Simulation summary

H₃O⁺-mediated Ti–O bond hydrolysis in Ti(OH)F₂–OTi(OH)₃ (TiO₂ cluster model) in aqueous solution, 3 additional explicit water molecules, 1 M etchant, hydrolysis / ωB97M-V/SMD//B3LYP-D4 (remark: this method missed its lab check; includes the metal's uptake of water; the metal may hold too few waters; forms with a further bridge, which can be much lower, were left out) / reactant-complex free energy at 25 °C, referenced to the free reactants -37.6 kJ/mol / Gibbs free energy of activation for Ti–O bond cleavage at 25 °C relative to the separated reactants 9.4 kJ/mol / G(product complex) − G(separated reactants) at 25 °C -0.9 kJ/mol
aqueous cleavage of the Sn-O bond of Sn(OH)3-OGa(OH)2(H2O) (a cluster model of an oxide of In, Ga, Zn or Sn, such as IGZO or ITO) by acid hydrolysis with H3O⁺, 3 additional explicit water molecules, 1 M etchant, hydrolysis / ωB97M-V/C-PCM//B3LYP-D4 (remark: this method missed its lab check; includes the metal's uptake of water; the metal may hold too few waters; forms with a further bridge, which can be much lower, were left out) / reactant-complex free energy at 25 °C, referenced to the free reactants -87.7 kJ/mol / Gibbs free energy of activation for Sn–O bond cleavage at 25 °C relative to the separated reactants -32.5 kJ/mol
H₃O⁺-mediated Mo–O bond hydrolysis in MoO₂(OH)–OMoO₂OH (MoO₃ cluster model) in aqueous solution, cluster-continuum, 1 added explicit waters, etchant at 1 M, hydrolysis path / ωB97M-V/C-PCM//B3LYP-D4 (remark: this method missed its lab check; includes the metal's uptake of water; the metal may hold too few waters; with so few waters the separated reactants lie too high, so the etchant seems too reactive; forms with a further bridge, which can be much lower, were left out) / reactant-complex free energy at 25 °C, referenced to the free reactants 9.7 kJ/mol / G(product complex) − G(separated reactants) at 25 °C 72.1 kJ/mol
rupture of the Si-B bond between SiF₃ and BH₃ in the monoanionic boron-doped silicon cluster by the HF₂⁻ anion in water, 1 M etchant, 3 more waters treated explicitly, associative channel / LC-ωPBE-D3(BJ)/SMD//B3LYP-D4 (remark: this method missed its lab check; continuum solvation is poor at so high a charge) / reactant-complex free energy at 25 °C, referenced to the free reactants 39.4 kJ/mol / relative Gibbs energy of TS1 (Si-F bond forming and H transfer, 25 °C, separated reactants taken as zero) 75.4 kJ/mol / Gibbs energy change from the separated reactants to the first intermediate (adduct) at 25 °C 70.3 kJ/mol / ΔG of TS2 vs. separated reactants (H transfer, 25 °C) 109.3 kJ/mol / ΔG(IM2) relative to isolated reactants (adduct, T = 25 °C) 13.0 kJ/mol / ΔG(TS3, Si–B cleavage) vs. separated reactants at 25 °C 51.2 kJ/mol
SiH₃-SiH₃ + HF reaction in water (Si–Si cleavage, cluster model of Si), no added explicit waters, c(etchant) = 1 mol dm⁻³, adduct-free direct pathway / ωB97M-V/SMD//B3LYP-D4 (remark: this method missed its lab check) / reactant-complex free energy at 25 °C, referenced to the free reactants 17.0 kJ/mol / free energy of the activated complex relative to the isolated reactants, Si-F bond forming as the Si-Si bond breaks with H transfer, 25 °C 186.9 kJ/mol / G(product complex) − G(separated reactants) at 25 °C -93.1 kJ/mol
aqueous cleavage of the Ge-Ge bond of Ge(OGeH3)2(GeH3)-GeH3 (a cluster model of germanium under its native oxide) by F⁻, direct reaction in 1 M etchant without forming an adduct, 3 extra explicit solvent waters / r²SCAN-D4/SMD//B3LYP-D4 (remark: this method missed its lab check) / reactant-complex free energy at 25 °C, referenced to the free reactants 31.2 kJ/mol / Gibbs energy of the first intermediate relative to the separated reactants, with the bond broken and a new group on the center, 25 °C 101.3 kJ/mol / relative Gibbs energy ΔG of INT2 (bond cleaved, incoming group bound to the central atom, 25 °C, separated reactants as zero) 105.2 kJ/mol / Gibbs free energy change at 25 °C from the isolated reactants to the third transition state (transfer of hydrogen) 100.9 kJ/mol / G(product complex) − G(separated reactants) at 25 °C 24.1 kJ/mol
the aqueous cleavage of the Ge-Ge bond of GeH2(OH)-GeH3 (a cluster model of germanium) by water (helped by H3PO4), 3 further explicit waters, etchant at 1 mol/L, direct path with no adduct / ωB97M-V/C-PCM//B3LYP-D4 (remark: this method missed its lab check) / reactant-complex free energy at 25 °C, referenced to the free reactants 19.8 kJ/mol / ΔG(TS1) vs. separated reactants (Ge-O forms, Ge-Ge breaks, H transfer, 25 °C) 164.5 kJ/mol / Gibbs free energy of the intermediate (bond cleaved, new group on the central atom) relative to the separated reactants at 25 °C 150.2 kJ/mol / ΔG of TS2 vs. separated reactants (H transfer, 25 °C) 152.0 kJ/mol / G(product complex) − G(separated reactants) at 25 °C 17.4 kJ/mol
Ge–H bond of Ge(SiH₃)₃–H, a SiGe cluster model, cleaved by HF₂⁻ with NH₄⁺ in water, microsolvated by 3 additional H2O, c(preassociated etchant) = 1 mol/L, direct path without an adduct / ωB97M-V/SMD//B3LYP-D4 (remark: this method missed its lab check) / reactant-complex free energy at 25 °C, referenced to the free reactants 25.1 kJ/mol / Gibbs energy of the transition state relative to the separated reactants (2 Ge-F bonds form, Ge-H breaks and H transfer, 25 °C) 135.4 kJ/mol / G(product complex) − G(separated reactants) at 25 °C 19.3 kJ/mol
the aqueous cleavage of the Hf-O bond of Hf(OH)F2-OHf(OH)3 (a cluster model of HfO2) by HF2⁻, 3 further explicit waters, etchant at 1 mol/L, a path on which the metal first binds the new group / PBE0-D3(BJ)/SMD//B3LYP-D4 (remark: this method missed its lab check; includes the metal's uptake of water; the metal may hold too few waters; forms with a further bridge, which can be much lower, were left out) / reactant-complex free energy at 25 °C, referenced to the free reactants -71.9 kJ/mol / relative Gibbs energy of TS1 (Hf-F bond forming and H transfer, 25 °C, separated reactants taken as zero) -60.3 kJ/mol / Gibbs free energy of the first intermediate (bond intact, new non-water ligand on the metal) relative to the separated reactants at 25 °C -133.1 kJ/mol / ΔG(TS2, Hf–F formation + H transfer) vs. separated reactants at 25 °C -93.8 kJ/mol / G(INT2) − G(separated reactants) at 25 °C (bond intact, new non-aqua ligand on the metal) -167.2 kJ/mol / ΔG(TS3, Hf–O cleavage) vs. separated reactants at 25 °C -105.0 kJ/mol
aqueous OH⁻ etching of the Si-O bond of Si(OH)₃-OH, 1 M etchant, 6 more waters treated explicitly, associative channel / LC-ωPBE-D3(BJ)/SMD//B3LYP-D4 (remark: this method missed its lab check) / reactant-complex free energy at 25 °C, referenced to the free reactants -15.1 kJ/mol / relative Gibbs energy of TS1 (Si-O bond forming and H transfer, 25 °C, separated reactants taken as zero) 38.0 kJ/mol / ΔG(INT) vs. separated reactants (adduct, 25 °C) 6.4 kJ/mol / relative Gibbs energy of TS2 (Si-O cleavage and H transfer, 25 °C, separated reactants = 0) 44.2 kJ/mol / G(product complex) − G(separated reactants) at 25 °C -15.8 kJ/mol
the aqueous cleavage of the Mo-N bond of MoO2(OH)-NHMoO2OH (a cluster model of the oxidised surface of a nitride of Mo) by HF2⁻, 3 further explicit waters, etchant at 1 mol/L, a path on which the metal first binds the new group / ωB97M-V/C-PCM//B3LYP-D4 (remark: this method missed its lab check; includes the metal's uptake of water; the metal may hold too few waters; forms with a further bridge, which can be much lower, were left out) / reactant-complex free energy at 25 °C, referenced to the free reactants -53.5 kJ/mol / ΔG of TS1 for Mo-F bond formation at 25 °C with respect to the separate reactants -28.4 kJ/mol / relative free energy of the pre-cleavage intermediate carrying a new non-aqua ligand on the metal (25 °C, sum of isolated reactants set to zero) -59.0 kJ/mol / Gibbs free energy of TS2 (Mo–N bond cleavage) relative to the separated reactants at 25 °C -49.5 kJ/mol / G(product complex) − G(separated reactants) at 25 °C -138.6 kJ/mol
cleavage of the Si–N bond in the cluster model Si(SiH₃)₂(NH₂)–NHSiH₃ of silicon-rich nitride by HF in water, 1 M etchant, 3 more waters treated explicitly, associative channel / LC-ωPBE-D3(BJ)/SMD//B3LYP-D4 (remark: this method missed its lab check) / reactant-complex free energy at 25 °C, referenced to the free reactants 2.9 kJ/mol / ΔG of TS1 for Si-F bond formation at 25 °C with respect to the separate reactants 18.8 kJ/mol / Gibbs energy change from the separated reactants to the first intermediate (adduct) at 25 °C -29.5 kJ/mol / Gibbs free energy change from the isolated reactants to the second transition state (involving 2 H transfers) at 25 °C 35.3 kJ/mol / ΔG(IM2) relative to isolated reactants (adduct, T = 25 °C) -1.3 kJ/mol / G(product complex) − G(separated reactants) at 25 °C -52.6 kJ/mol
the aqueous cleavage of the Si-O bond of SiH3-OH by OH⁻, 3 further explicit waters, etchant at 1 mol/L, associative path / DLPNO-CCSD(T)/CBS//B3LYP-D4 plus ωB97M-V/SMD solvation (remark: this method missed its lab check) / reactant-complex free energy at 25 °C, referenced to the free reactants -12.3 kJ/mol / ΔG of TS1 for Si-O bond formation at 25 °C with respect to the separate reactants 42.6 kJ/mol / ΔG(INT) vs. separated reactants (adduct, 25 °C) 12.8 kJ/mol / Gibbs free energy of TS2 (Si–O bond cleavage) relative to the separated reactants at 25 °C 43.1 kJ/mol / G(product complex) − G(separated reactants) at 25 °C -16.3 kJ/mol
H₃PO₄-mediated Al–N bond scission in the AlN model cluster AlF₂(H₂O)-NHAl(OH)₂(H₂O) in water, microsolvated by 3 extra waters, 1 mol/L etchant, metal binds the entering ligand first / LC-ωPBE-D3(BJ)/SMD//B3LYP-D4 (remark: this method missed its lab check; includes the metal's uptake of water; the metal may hold too few waters; forms with a further bridge, which can be much lower, were left out) / reactant-complex free energy at 25 °C, referenced to the free reactants -31.7 kJ/mol / ΔG of TS1 for Al-O bond formation at 25 °C with respect to the separate reactants -12.0 kJ/mol / relative free energy of the pre-cleavage intermediate carrying a new non-aqua ligand on the metal (25 °C, sum of isolated reactants set to zero) -49.6 kJ/mol / G(product complex) − G(separated reactants) at 25 °C -106.1 kJ/mol
aqueous etch step in which HF₂⁻ breaks the Si-O bond of the Ga-silicate cluster Si(OH)₃-OGa(OH)₂(H₂O), 1 M etchant, 3 more waters treated explicitly, associative channel / LC-ωPBE-D3(BJ)/SMD//B3LYP-D4 (remark: this method missed its lab check; includes the metal's uptake of water; the metal may hold too few waters; forms with a further bridge, which can be much lower, were left out) / reactant-complex free energy at 25 °C, referenced to the free reactants -8.1 kJ/mol
the aqueous cleavage of the Ti-O bond of Ti(OH)3-OSi(OH)3 (a cluster model of a silicate of Ti) by acid hydrolysis with H3O⁺, 3 further explicit waters, etchant at 1 mol/L, hydrolysis / ωB97M-V/C-PCM//B3LYP-D4 (remark: this method missed its lab check; includes the metal's uptake of water; the metal may hold too few waters; forms with a further bridge, which can be much lower, were left out) / reactant-complex free energy at 25 °C, referenced to the free reactants -14.2 kJ/mol / Gibbs free energy of activation for Ti–O bond cleavage at 25 °C relative to the separated reactants 30.4 kJ/mol / G(product complex) − G(separated reactants) at 25 °C 11.6 kJ/mol
the aqueous cleavage of the Ti-N bond of TiF3-NHTi(OH)3 (a cluster model of the oxidised surface of a nitride of Ti) by acid hydrolysis with H3O⁺, 3 further explicit waters, etchant at 1 mol/L, hydrolysis / ωB97M-V/C-PCM//B3LYP-D4 (remark: this method missed its lab check; includes the metal's uptake of water; the metal may hold too few waters; forms with a further bridge, which can be much lower, were left out) / reactant-complex free energy at 25 °C, referenced to the free reactants -96.4 kJ/mol / Gibbs free energy of the TS relative to separated reactants, Ti-N cleavage with H transfer, at 25 °C -55.2 kJ/mol / G(product complex) − G(separated reactants) at 25 °C -151.8 kJ/mol
breaking of the In-O bond in a cluster model of In₂O₃, In(OH)₂(H₂O)-OIn(OH)₂(H₂O), on reaction with F⁻ in the aqueous phase, microsolvated by 3 extra waters, 1 mol/L etchant, metal binds the entering ligand first / r²SCAN-D4/SMD//B3LYP-D4 (remark: this method missed its lab check; includes the metal's uptake of water; the metal may hold too few waters; forms with a further bridge, which can be much lower, were left out) / reactant-complex free energy at 25 °C, referenced to the free reactants -52.4 kJ/mol / ΔG of TS1 for In-F bond formation at 25 °C with respect to the separate reactants -23.6 kJ/mol / relative free energy of the pre-cleavage intermediate carrying a new non-aqua ligand on the metal (25 °C, sum of isolated reactants set to zero) -57.9 kJ/mol / Gibbs free energy of TS2 (In–O bond cleavage) relative to the separated reactants at 25 °C -22.8 kJ/mol / G(product complex) − G(separated reactants) at 25 °C -31.7 kJ/mol
aqueous cleavage of the Ge-O bond of Ge(GeH3)3-OH (a cluster model of germanium) by acid hydrolysis with H3O⁺, 1 M etchant, 3 more waters treated explicitly, associative channel / ωB97M-V/C-PCM//B3LYP-D4 (remark: this method missed its lab check) / reactant-complex free energy at 25 °C, referenced to the free reactants 26.9 kJ/mol / relative Gibbs energy of TS1 (Ge-O bond forming and H transfer, 25 °C, separated reactants taken as zero) 40.0 kJ/mol / ΔG(INT) vs. separated reactants (adduct, 25 °C) 24.0 kJ/mol / G(product complex) − G(separated reactants) at 25 °C 24.0 kJ/mol
the aqueous cleavage of the Si-N bond of Si(NHSiH3)2(OH)-NHSiH3 (a cluster model of silicon nitride) by water (helped by H2SO4), 3 further explicit waters, etchant at 1 mol/L, its parts already together, associative path / ωB97M-V/SMD//B3LYP-D4 (remark: this method missed its lab check) / reactant-complex free energy at 25 °C, referenced to the free reactants 10.2 kJ/mol
OH⁻-induced splitting of Si(GeH₃)(OH)₂-GeH₃ (SiGe model cluster) at its Si–Ge bond under aqueous conditions, 1 extra explicit H2O, 1 M etchant, associative mechanism / ωB97M-V/C-PCM//B3LYP-D4 (remark: this method missed its lab check; with so few waters the separated reactants lie too high, so the etchant seems too reactive) / reactant-complex free energy at 25 °C, referenced to the free reactants -48.0 kJ/mol / G_rel of the 1st TS (Si–O formation with 2-fold H transfer, 25 °C, separated reactants as reference) 2.7 kJ/mol / Gibbs energy change from the separated reactants to the first intermediate (adduct) at 25 °C -53.0 kJ/mol / Gibbs free energy of TS2 (Si–Ge bond cleavage) relative to the separated reactants at 25 °C -51.7 kJ/mol / relative Gibbs energy ΔG of INT2 (bond cleaved, incoming group bound to the central atom, 25 °C, separated reactants as zero) -98.0 kJ/mol / Gibbs free energy change at 25 °C from the isolated reactants to the third transition state (transfer of hydrogen) -77.7 kJ/mol
oxidation by CH3C(O)OOH(aq) of the Si-C bond of the Si(OH)F₂-CH₃ cluster, a model of low-k organosilicate, 3 extra explicit H2O, [etchant] = 1 M, multistep oxidation pathway / ωB97M-V/SMD//B3LYP-D4 (remark: this method missed its lab check) / reactant-complex free energy at 25 °C, referenced to the free reactants 22.0 kJ/mol / Gibbs energy of the first transition state relative to the separated reactants (2 Si-O bonds form and 3 H transfers, 25 °C) 94.8 kJ/mol / ΔG(INT) vs. separated reactants (adduct, 25 °C) 50.7 kJ/mol / G(product complex) − G(separated reactants) at 25 °C -314.3 kJ/mol
the aqueous cleavage of the Si-Ge bond of SiH2(GeH3)-GeH3 (a cluster model of SiGe) by HF2⁻, 1 further explicit water, etchant at 1 mol/L, associative path / r²SCAN-D4/SMD//B3LYP-D4 (remark: this method missed its lab check; with so few waters the separated reactants lie too high, so the etchant seems too reactive) / reactant-complex free energy at 25 °C, referenced to the free reactants 30.4 kJ/mol / ΔG of TS1 for Si-F bond formation at 25 °C with respect to the separate reactants 66.6 kJ/mol / ΔG(INT) vs. separated reactants (adduct, 25 °C) 52.4 kJ/mol / ΔG(separated reactants → TS2) for Si–Ge bond cleavage with 2 transfers of H at 25 °C 87.1 kJ/mol / G(product complex) − G(separated reactants) at 25 °C -43.7 kJ/mol
aqueous oxidation of the Si-H bond of SiH-H on an edge of a ten-atom cage cut from silicon and capped with H, as on a (100) face (a cluster model of silicon) by ClO⁻, 3 extra explicit H2O, [etchant] = 1 M, multistep oxidation pathway / LC-ωPBE-D3(BJ)/SMD//B3LYP-D4 (remark: this method missed its lab check) / reactant-complex free energy at 25 °C, referenced to the free reactants 40.8 kJ/mol / ΔG(INT) vs. separated reactants (adduct, 25 °C) 53.4 kJ/mol / second-transition-state Gibbs free energy relative to the reactant asymptote, H-O forms, Si-H breaks and O-Cl breaks, 25 °C 123.7 kJ/mol / G(product complex) − G(separated reactants) at 25 °C -362.9 kJ/mol
aqueous reaction of OH⁻ and N(CH₃)₄⁺ with SiH(OH)₂-NHSiH₃ (a model cluster for Si3N4) that breaks the Si–N bond, 3 extra explicit H2O, [preassociated etchant] = 1 M, associative mechanism / PBE0-D3(BJ)/SMD//B3LYP-D4 (remark: this method missed its lab check) / reactant-complex free energy at 25 °C, referenced to the free reactants -22.2 kJ/mol / ΔG of TS1 for Si-O bond formation at 25 °C with respect to the separate reactants 34.7 kJ/mol / ΔG(INT) vs. separated reactants (adduct, 25 °C) 4.1 kJ/mol / ΔG(separated reactants → TS2) for Si–N bond cleavage with 2 transfers of H at 25 °C 36.7 kJ/mol / G(product complex) − G(separated reactants) at 25 °C -42.8 kJ/mol
the aqueous oxidation of the Ge-Ge bond of Ge(GeH3)(SiH3)(OH)-GeH3 (a cluster model of SiGe) by H2O2, 3 further explicit waters, etchant at 1 mol/L, one-step oxidation / ωB97M-V/SMD//B3LYP-D4 (remark: this method missed its lab check) / reactant-complex free energy at 25 °C, referenced to the free reactants 19.9 kJ/mol / Gibbs energy of the transition state relative to the separated reactants (2 Ge-O bonds form, Ge-Ge breaks and O-O breaks, 25 °C) 149.2 kJ/mol / G(product complex) − G(separated reactants) at 25 °C -349.1 kJ/mol
cleavage of the Si-C bond in Si(OH)₃-CH₂F by aqueous OH⁻, a cluster model for as-deposited and plasma-treated low-k dielectrics, 1 M etchant, 3 more waters treated explicitly, associative channel / ωB97M-V/SMD//B3LYP-D4 (remark: this method missed its lab check) / reactant-complex free energy at 25 °C, referenced to the free reactants -12.7 kJ/mol / ΔG of TS1 for Si-O bond formation at 25 °C with respect to the separate reactants 32.7 kJ/mol / ΔG(INT) vs. separated reactants (adduct, 25 °C) 3.3 kJ/mol / Gibbs energy at 25 °C of the second transition state, where the Si–C bond is cleaved and hydrogen is transferred, referenced to infinitely separated reactants 86.8 kJ/mol / G(product complex) − G(separated reactants) at 25 °C -117.6 kJ/mol
aqueous reaction of the F⁻ ion with B(OH)₂-OSi(OH)₃ (a cluster representing borosilicate glass) that breaks the B-O bond, no added explicit waters, c(etchant) = 1 mol dm⁻³, via an associative pathway / DLPNO-CCSD(T)/CBS//B3LYP-D4 plus ωB97M-V/SMD solvation (remark: this method missed its lab check; with so few waters the separated reactants lie too high, so the etchant seems too reactive) / reactant-complex free energy at 25 °C, referenced to the free reactants -63.3 kJ/mol / ΔG of TS1 for B-F bond formation at 25 °C with respect to the separate reactants -26.9 kJ/mol / ΔG(INT) vs. separated reactants (adduct, 25 °C) -73.1 kJ/mol / Gibbs free energy of TS2 (B–O bond cleavage) relative to the separated reactants at 25 °C 9.9 kJ/mol / G(product complex) − G(separated reactants) at 25 °C -36.0 kJ/mol
OH⁻-induced splitting of SiF₃-OSiH₃ (SiO₂ model cluster) at its Si–O bond under aqueous conditions, 1 M etchant, 2 more waters treated explicitly, associative channel / r²SCAN-D4/SMD//B3LYP-D4 (remark: this method missed its lab check) / reactant-complex free energy at 25 °C, referenced to the free reactants 27.0 kJ/mol / Gibbs energy change from the separated reactants to the first intermediate (adduct) at 25 °C -85.4 kJ/mol / ΔG(separated reactants → transition state 2) for forming the Si–O bond at 25 °C -55.7 kJ/mol / ΔG(IM2) relative to isolated reactants (adduct, T = 25 °C) -56.4 kJ/mol / ΔG‡(TS3) relative to separated reactants (Si–O scission + 2 H transfers, 25 °C) -25.6 kJ/mol / G(product complex) − G(separated reactants) at 25 °C -83.2 kJ/mol
aqueous cleavage of the Si-O bond of SiH2(SiH3)-OH (a cluster model of silicon) by acid hydrolysis with H3O⁺, 1 M etchant, 3 more waters treated explicitly, associative channel / DLPNO-CCSD(T)/CBS//B3LYP-D4 plus ωB97M-V/SMD solvation (remark: this method missed its lab check; probably too high, as the hydronium must stay beside the bond) / reactant-complex free energy at 25 °C, referenced to the free reactants 29.9 kJ/mol / ΔG(INT) vs. separated reactants (adduct, 25 °C) 52.6 kJ/mol / G(product complex) − G(separated reactants) at 25 °C 32.8 kJ/mol
neutral aqueous hydrolysis of SiH(SiH₃)F-H (a molecular model of silicon) at the Si–H bond, model with 3 extra explicit waters, reacting associatively in pure water / LC-ωPBE-D3(BJ)/SMD//B3LYP-D4 (remark: this method missed its lab check) / reactant-complex free energy at 25 °C, referenced to the free reactants 17.9 kJ/mol / ΔG(INT) vs. separated reactants (adduct, 25 °C) 61.7 kJ/mol / relative Gibbs energy of TS2 (Si-H cleavage and H transfer, 25 °C, separated reactants = 0) 71.4 kJ/mol / G(product complex) − G(separated reactants) at 25 °C -65.2 kJ/mol
aqueous H₂O₂ oxidation of the Si-H bond of SiH(NH₂)₂-H, a model cluster for H-rich nitride or polysilazane, 3 extra explicit H2O, [etchant] = 1 M, multistep oxidation pathway / LC-ωPBE-D3(BJ)/SMD//B3LYP-D4 (remark: this method missed its lab check) / reactant-complex free energy at 25 °C, referenced to the free reactants 20.5 kJ/mol / G_rel of the 1st TS (Si–O formation with 2-fold H transfer, 25 °C, separated reactants as reference) 61.2 kJ/mol / Gibbs energy change from the separated reactants to the first intermediate (adduct) at 25 °C 46.1 kJ/mol / ΔG(IM2) relative to isolated reactants (adduct, T = 25 °C) -10.2 kJ/mol / Gibbs free energy change from the separate reactants to transition state 3 (forming the Si–O bond and transferring H) at 25 °C 42.6 kJ/mol / G(INT3, adduct) − G(separated reactants) at 25 °C 20.7 kJ/mol